Simulation summary

compound; space group; case; functional; magnetization M [μB per atom]
VTl2F6; Fm-3m, cubic; uniaxial strain ∥ [111]: +1.6%; r2SCAN meta-GGA; 0.11
CuMn3; Pm-3m, cubic; using the Mn3Pt cell parameters; rMS-RPBEl; 1.97
copper(II) metavanadate (CuV2O6); P-1, triclinic; uniaxial strain ∥ [001]: +1%; HSEsol; 0.11
Au5Mn; Cmmm, orthorhombic; using the MnPd5 cell parameters; HSE03; 0.77